CoSn in P6/mmm, CoSn-type structure, in shear on (0001) along [-12-10], other stresses relaxed by DFT-r2SCAN (remark: run without spin, though a magnetic state lies lower at the highest stress) => stiffness of the softest long-wavelength acoustic wave (at 21% shear strain) 17.0 GPa
titanium nitride (TiN) in Fm-3m, in uniaxial strain normal to (111), lateral lattice held by DFT-r2SCAN (remark: past the first instability in r2SCAN) => stiffness of the softest long-wavelength acoustic wave (at 12% tensile strain) 79.7 GPa
copper dialuminide (CuAl2) in I4/mcm, C16 structure, in shear on (110) along [001], other stresses relaxed by DFT-r2SCAN (remark: the structure may change to another form before the highest stress; past the first instability in r2SCAN) => stiffness of the softest long-wavelength acoustic wave (at 31.5% shear strain) 8.5 GPa
beryllium selenide (BeSe) in F-43m, in tension along [100], other stresses relaxed by DFT-r2SCAN (remark: past the first instability in r2SCAN) => stiffness of the softest long-wavelength acoustic wave (at 30% tensile strain) 1.7 GPa, stiffness of the softest long-wavelength acoustic wave (at 32.5% tensile strain) -13.9 GPa, stiffness of the softest long-wavelength acoustic wave (at 35% tensile strain) -12.0 GPa, stiffness of the softest long-wavelength acoustic wave (at 37.5% tensile strain) -18.9 GPa, stiffness of the softest long-wavelength acoustic wave (at 42.5% tensile strain) -32.3 GPa
niobium trialuminide (NbAl3) in I4/mmm, D022 structure, in uniaxial strain normal to (001), lateral lattice held by DFT-r2SCAN => stiffness of the softest long-wavelength acoustic wave (at 12% tensile strain) 48.7 GPa, stiffness of the softest long-wavelength acoustic wave (at 15% tensile strain) 40.0 GPa
Ni3Al in Pm-3m, L12 structure, in tension along [111], other stresses relaxed by DFT-PBEsol => stiffness of the softest long-wavelength acoustic wave (at 7.5% tensile strain) 27.6 GPa, stiffness of the softest long-wavelength acoustic wave (at 10% tensile strain) 17.8 GPa
lithium fluoride (LiF) in Fm-3m, in tension along [111], other stresses relaxed by DFT-r2SCAN (remark: past the first instability in r2SCAN) => stiffness of the softest long-wavelength acoustic wave (at 17.5% tensile strain) -4.9 GPa, stiffness of the softest long-wavelength acoustic wave (at 20% tensile strain) -7.6 GPa, stiffness of the softest long-wavelength acoustic wave (at 22.5% tensile strain) -14.4 GPa, stiffness of the softest long-wavelength acoustic wave (at 25% tensile strain) -19.0 GPa, stiffness of the softest long-wavelength acoustic wave (at 40% tensile strain) -39.4 GPa
pentatitanium trisilicide (Ti5Si3) in P63/mcm, Mn5Si3-type structure, in tension along [0001], other stresses relaxed by DFT-r2SCAN (remark: run without spin, though a magnetic state lies lower at the highest stress) => stiffness of the softest long-wavelength acoustic wave (at 5% tensile strain) 75.9 GPa, stiffness of the softest long-wavelength acoustic wave (at 7.5% tensile strain) 55.6 GPa
scandium trialuminide (Al3Sc) in Pm-3m, L12 structure, in compression along [100], other stresses relaxed by DFT-r2SCAN => stiffness of the softest long-wavelength acoustic wave (at 11% compressive strain) 9.3 GPa
ruthenium monosilicide (RuSi) in Pm-3m, in tension along [210], other stresses relaxed by DFT-r2SCAN (remark: past the first instability in r2SCAN) => stiffness of the softest long-wavelength acoustic wave (at 7.5% tensile strain) 52.4 GPa, stiffness of the softest long-wavelength acoustic wave (at 10% tensile strain) 40.4 GPa, stiffness of the softest long-wavelength acoustic wave (at 15% tensile strain) 22.2 GPa
strontium fluoride (SrF2) in Fm-3m, fluorite-type structure, in shear on (001) along [110], other stresses relaxed by DFT-r2SCAN (remark: past the first instability in r2SCAN) => stiffness of the softest long-wavelength acoustic wave (at 24.5% shear strain) 7.4 GPa
nickel trialuminide (NiAl3) in Pnma, cementite-type structure, axes c < a < b, in shear on (110) along [001], other stresses relaxed by DFT-r2SCAN => stiffness of the softest long-wavelength acoustic wave (at 12.2% shear strain) 14.8 GPa
InAs in F-43m, under a constant hydrostatic pressure of 4 GPa, in tension along [111], other stresses relaxed, stress and strain counted from the hydrostatic state by DFT-r2SCAN => stiffness of the softest long-wavelength acoustic wave (at 17.5% tensile strain) 7.9 GPa
potassium tantalate (KTaO3) in Pm-3m, cubic perovskite structure, in shear on (110) along [1-10], other stresses relaxed by DFT-r2SCAN (remark: past the first instability in r2SCAN) => stiffness of the softest long-wavelength acoustic wave (at 1.4% shear strain) 104.6 GPa, stiffness of the softest long-wavelength acoustic wave (at 3.5% shear strain) 99.8 GPa, stiffness of the softest long-wavelength acoustic wave (at 7% shear strain) 90.8 GPa, stiffness of the softest long-wavelength acoustic wave (at 14% shear strain) 70.6 GPa, stiffness of the softest long-wavelength acoustic wave (at 24.5% shear strain) 26.8 GPa
germanium telluride (GeTe) in R3m, polar rhombohedral structure, in uniaxial strain normal to (11-20), lateral lattice held by DFT-r2SCAN => stiffness of the softest long-wavelength acoustic wave (at 3% tensile strain) 6.9 GPa
silicon nitride (Si3N4) in P31c, α-Si3N4-type structure, in tension along [10-10], other stresses relaxed by DFT-r2SCAN => stiffness of the softest long-wavelength acoustic wave (at 17.5% tensile strain) 51.9 GPa
gallium antimonide (GaSb) in F-43m, in compression along [110], other stresses relaxed by DFT-r2SCAN => stiffness of the softest long-wavelength acoustic wave (at 14% compressive strain) 0.2 GPa
ruthenium (Ru) in P63/mmc, in shear on (11-22) along [-1-123], other stresses relaxed by DFT-r2SCAN (remark: past the first instability in r2SCAN) => stiffness of the softest long-wavelength acoustic wave (at 10.5% shear strain) 101.1 GPa, stiffness of the softest long-wavelength acoustic wave (at 14% shear strain) 27.5 GPa